Calculated properties

[DFT (r2SCAN)] orthorhombic TiMoB4 (Immm): net spin moment = 0.0 μB per atom
[DFT (r2SCAN)] tetragonal LuCuGa3 (I4mm): net spin moment = 0.0 μB per atom
[DFT (r2SCAN)] rhombohedral Er2Ni2I (R-3m) (remark: 4f moments left out): net spin moment = 0.0 μB per atom
[DFT (r2SCAN)] AcMg2PdSi (I4/mmm): net spin moment = 0.0 μB per atom
[DFT (r2SCAN)] monoclinic indium(I) chloride (Cm): net spin moment = 0.0 μB per atom
[DFT (r2SCAN)] cubic PdGeP (P2_13): net spin moment = 0.0 μB per atom
[DFT (r2SCAN)] TiBH (Cmcm): net spin moment = 0.0 μB per atom
[DFT (PBE)] tetragonal LaAuAl3 (I4mm): net spin moment = 0.0 μB per atom
[DFT (r2SCAN)] monoclinic Cs3Gd(PO4)2 (P2_1) (remark: the magnetic order is undecided): net spin moment = 0.5 μB per atom
[DFT (r2SCAN)] GdScO3 (Pnma): net spin moment = 0.0 μB per atom
[r2SCAN+rVV10] K3Cu3SeS2 (Cmcm): net spin moment = 0.0 μB per atom
[DFT (r2SCAN)] tetragonal Sr2ZnGe2OSe4S2 (P-42_1m): net spin moment = 0.0 μB per atom
[DFT (r2SCAN)] tetragonal LaIrGe (P4/nmm): net spin moment = 0.0 μB per atom
[DFT (r2SCAN)] monoclinic aluminum tantalate (C2/m): net spin moment = 0.0 μB per atom
[r2SCAN+rVV10] tetragonal GaZrTe (I4/mmm): net spin moment = 0.0 μB per atom
[DFT (r2SCAN)] orthorhombic potassium molybdate (Pna2_1): net spin moment = 0.0 μB per atom